At the SCAN+rVV10 level, TiGeO4 (space group I4_1/amd, no. 141) (remark: doubtful) shows a mh* (harmonic average over directions) of 1.376 m_e. At the r2SCAN level, ZnGe2O5 (space group C2/c) (remark: doubtful) shows a mh* (harmonic average over directions) of 2.422 m_e. According to LDA, C6H5AsO3 (space group P2_1/m, no. 11) (at 1 GPa) (remark: doubtful) has a mh* (harmonic average over directions) of 2.991 m_e. According to PBEsol, K2LiSb (space group Cmcm) has a mh* (harmonic average over directions) of 1.578 m_e, a VRH shear modulus G of 9.11 GPa, a Young's modulus (Voigt–Reuss–Hill average) of 22.89 GPa, a Poisson's ratio from the Hill-averaged bulk and shear moduli of 0.257 and a vL (polycrystal) of 3.344 km/s. At the PBEsol level, Na3LiSe4 (space group Amm2, no. 38) (remark: doubtful) shows a mh* (harmonic average over directions) of 1.984 m_e. According to rev-vdW-DF2, PdPbCl6 (space group R-3m, no. 166) has a mh* (harmonic average over directions) of 2.018 m_e. At the r2SCAN+rVV10 level, ScGa2YN4 (space group Pmm2, no. 25) shows a mh* (harmonic average over directions) of 2.095 m_e and a 50th-percentile optical transition energy of 6.045 eV. At the rev-vdW-DF2 level, orthorhombic I (space group Cmce) (remark: doubtful) shows a mh* (harmonic average over directions) of 0.228 m_e.